Simulation summary

AlSiPo (R-3m); r2SCAN+rVV10; distance to the convex hull 34 meV per atom; cohesive energy (E_coh) 3.79 eV/atom; mass density 5.13 g/cm³; formation energy E_f calculated with spin–orbit coupling (SOC) -0.046 eV/atom
cubic LiRhO2; r2SCAN; avg. Bader vol. (Li) 3.1 Å³; avg. Bader vol. (Rh) 11.5 Å³; avg. Bader vol. (O) 11.7 Å³
La2Pt5Ga3 (Ibam); r2SCAN; spectral width of the hyperbolic regime 0.00 eV; average interband ε₂ between 800 and 2500 nm 43
C5H4NI (Fdd2); r2SCAN+rVV10; avg. Bader vol. (C) 11.1 Å³; avg. Bader vol. (H) 6.2 Å³; avg. Bader vol. (N) 15.0 Å³; avg. Bader vol. (I) 44.7 Å³
Zr6TiNb (I4/mmm); r2SCAN; n(Zr 4d) per atom summed over filled states 3.1; Zr 4d-band center vs. EF (occupied states) -1.31 eV; n(Ti 3d) per atom summed over filled states 2.8; Ti 3d-band center vs. EF (occupied states) -1.09 eV; n(Nb 4d) per atom summed over filled states 4.4; Nb 4d-band center vs. EF (occupied states) -1.41 eV
La3ZnN (R-3c); r2SCAN+rVV10; absorptive part of the interband relative permittivity at 0.5 eV 56; absorptive part of the interband relative permittivity at 0.75 eV 40; absorptive part of the interband relative permittivity at 1 eV 37; absorptive part of the interband relative permittivity at 1.25 eV 28; absorptive part of the interband relative permittivity at 1.5 eV 21; absorptive part of the interband relative permittivity at 2 eV 18
BeIn2Se4 (I-42m); r2SCAN+rVV10 shifted to the HSE06 gap; refractive index extrapolated to infinite wavelength 2.58; ion-clamped dielectric constant 6.64; 589 nm refractive index 2.88; long-wavelength birefringence 0.051; 589 nm birefringence 0.001; photon energy at which the direct absorption coefficient reaches 1 μm⁻¹ 2.04 eV
Hf4AuInC2 (P-6m2); r2SCAN; atomic volume 17 Å3/atom